We ran r2SCAN meta-GGA on the neutral antimony vacancy (VSb) (next to 6 In) in InSb (Cmcm) (supercell size: 24 atoms) and found that its density of states within about 0.4 eV of the Fermi level is 0.402 states/eV per atom.